Calculated properties

| Compound | Space group | expt. | Method | Remark | E_form [eV atom⁻¹] |
|---|---|---|---|---|---|
| ordered Ge₀.₂₅Si₀.₇₅ | P2/m | - | optB88-vdW | doubtful: it includes the strain energy of another functional's geometry | 0.02 |
| ZrMoCN | P3m1 | - | AM05 | doubtful: it includes the strain energy of another functional's geometry | -0.87 |
| scandium aluminum nitride (ScAl₂N₃) | Cmc2₁ | - | PET-OMAD-S (machine-learned potential) | - | -1.57 |
| K3RbNi2O4 | Amm2 | - | DFT-r2SCAN | doubtful: it includes the strain energy of another functional's geometry | -1.31 |
| ordered PdGe₀.₅Si₀.₅ | Pmn2₁ | - | DFT-PBEsol | doubtful: it includes the strain energy of another functional's geometry | -0.55 |
| hafnium zirconium titanium oxide (Hf₆ZrTiO₁₆) | Amm2 | - | DFT-PBEsol | - | -3.54 |
| gallium indium antimonide (Ga₂InSb₃) | P3m1 | - | DFT-PBEsol | - | -0.10 |
| zirconium tin sulfide (ZrSnS₄) | Imma | - | PET-MAD-S 1.6 (machine-learned potential) | - | -1.14 |
| Cd₃Zn₃S₄Se₂ | P3m1 | - | DFT-PBE | - | -0.69 |
| niobium tungsten telluride (NbWTe₄) | Cm | - | vdW-DF-cx | doubtful: it includes the strain energy of another functional's geometry | -0.25 |
| WC-type niobium mononitride | P-6m2 | NbN (phase not stated): formation enthalpy -59 kcal/mol (298 K) | SevenNet-l3i5 (machine-learned potential) | - | -1.11 |
| ordered Sc₀.₆Ga₀.₄N | I4/mmm | - | PET-OMAD-S (machine-learned potential) | - | -1.27 |
| Ge3N4 | I-43d | Ge3N4 (phase not stated): formation enthalpy -61.9 kJ/mol, or -0.0917 eV/atom (298 K) | optB88-vdW | - | -0.12 |
| A15 Nb₃Ga | Pm-3n | - | DFT-PBEsol | doubtful: it includes the strain energy of another functional's geometry | -0.21 |
| L10 NiFe | P4/mmm | - | RPBE | doubtful: it includes the strain energy of another functional's geometry | -0.04 |
| SbGaSe₂Te | R3m | - | PBE+D3(BJ) | - | -0.30 |